Within r2SCAN meta-GGA, LaYMg14 [P-6m2] is found to have a states at the Fermi level of 0.63 per eV per atom.
Within r2SCAN meta-GGA, CuAg4Zn5 [P4/mmm] is found to have a states at the Fermi level of 0.25 per eV per atom.
Within r2SCAN meta-GGA, La3Ag2 [P4/mmm] is found to have a states at the Fermi level of 0.91 per eV per atom.
La3Pt4Al2 [C2/m] was studied in r2SCAN meta-GGA, where its states at the Fermi level equals 0.61 per eV per atom.
Within r2SCAN meta-GGA, Y8CoAg2 [Cm] is found to have a states at the Fermi level of 0.77 per eV per atom.
Within r2SCAN meta-GGA, Cm4Rh3Cu [Pmm2] is found to have a states at the Fermi level of 0.58 per eV per atom.
Within r2SCAN meta-GGA, HfGeS [P4/nmm] is found to have a states at the Fermi level of 0.13 per eV per atom.
Within r2SCAN meta-GGA, Ru2Zn2Ge [P4/mbm] is found to have a states at the Fermi level of 0.54 per eV per atom.
Within r2SCAN+rVV10, Na3Ce2VSe6 [C2/m] is found to have a states at the Fermi level of 1.07 per eV per atom.
AgPt2Se4 [Fd-3m] was studied in r2SCAN meta-GGA, where its states at the Fermi level equals 0.63 per eV per atom.
Within r2SCAN meta-GGA, BaFe2In9 [P6/mmm] is found to have a states at the Fermi level of 0.32 per eV per atom.
Within r2SCAN meta-GGA, NiPdSe2 [P-1] is found to have a states at the Fermi level of 0.070 per eV per atom.